{"compound": "CaCo₂P₂", "space_group": "P4/nmm", "system": "(100) slab, slab thickness = 11.5 Å", "method": "DFT (PBEsol)", "work function [eV]": 3.89}
{"compound": "C₄HfNb₅", "space_group": "C2/m", "system": "(100) slab, slab thickness = 13.2 Å", "method": "DFT (PBEsol)", "work function [eV]": 4.23}
{"compound": "RhSbTh", "space_group": "F4̄3m", "system": "(110) slab, slab thickness = 7.0 Å", "method": "DFT (PBEsol)", "work function [eV]": 3.53}
{"compound": "Ag₈In₂Mg", "space_group": "C2/m", "system": "(100) slab, slab thickness = 13.9 Å", "method": "DFT-LDA", "work function [eV]": 4.27}
{"compound": "monoclinic ruthenium tetraphosphide", "system": "(010) slab, slab thickness = 7.0 Å", "method": "DFT-LDA", "work function [eV]": 5.32}
{"compound": "CoPt3", "space_group": "R-3m", "system": "(11-20) surface, 6.8 Å film", "method": "optB88-vdW", "work function [eV]": 4.95}
{"compound": "GePtSi₂Zr₂", "system": "(100) film, ~8 Å thick, indexed on the ordered crystal's axes", "method": "hybrid DFT (HSE06)", "remark": "doubtful: this k-mesh is coarse for a metal", "work function [eV]": 4.13}
{"compound": "Au₃InSb₂", "space_group": "I4/mmm", "system": "(110) slab, slab thickness = 8.4 Å", "method": "vdW-DF", "work function [eV]": 4.39}
{"compound": "HfO₈Ti₂W", "system": "(100) film, ~10 Å thick ({100} of the parent tetragonal lattice), outermost O replaced by Se", "method": "DFT (PBEsol)", "work function [eV]": 5.25}
{"compound": "Ni3Sn-type InTi₃", "system": "(101̄0) slab, slab thickness = 10.1 Å", "method": "DFT-LDA", "work function [eV]": 4.34}
{"compound": "AgCu₃Ni₂Sn₂", "space_group": "R3̄m", "system": "(112̄0) slab, slab thickness = 6.4 Å", "method": "DFT (PBEsol)", "work function [eV]": 4.66}
{"compound": "LaSiZn", "space_group": "P6₃/mmc", "system": "(112̄0) slab, slab thickness = 8.3 Å", "method": "DFT (r2SCAN)", "work function [eV]": 3.46}
{"compound": "MgN₃Zr₂", "space_group": "Pnma", "system": "(001) slab, slab thickness = 14.3 Å", "method": "HSEsol", "work function [eV]": 2.37}
{"compound": "La3Ir", "space_group": "Pnma", "system": "(100) surface, 3.7 Å film", "method": "DFT (PBEsol)", "work function [eV]": 2.63}
{"compound": "Ir2PdSi2", "space_group": "P4/mbm", "system": "(100) surface, 10.5 Å film", "method": "DFT-LDA", "work function [eV]": 5.31}
{"compound": "CuC₄N₂H₄Cl₂", "system": "Cd_Cu defect in a sheet, substitution level 1/4", "method": "DFT-LDA", "remark": "doubtful: the run may have ended in a false, metastable or unconverged electronic or spin state", "work function [eV]": 5.26}